{"formula": "Al₄As₂InSb₃", "sg": "Cm", "xc": "M05-2X", "threshold energy for strong absorption (10 per micrometer) [eV]": 4.242, "reflectance at 589 nm [%]": 22.36, "n at 589 nm": 2.794, "optical constant k at λ = 589 nm": 0.000, "n at 193 nm": 3.697, "optical constant k at λ = 193 nm": 3.265}